According to r2SCAN, monoclinic ferrous pyrophosphate (space group C2/m) (remark: doubtful: the run may have ended in a false, metastable or unconverged electronic or spin state) has a computed E_g of 0.3 eV.

At the MACE-MPA-0 (machine-learned potential) level, tetragonal GdIr2Ga2 (space group I4/mmm) shows an incompressibility of 129 GPa.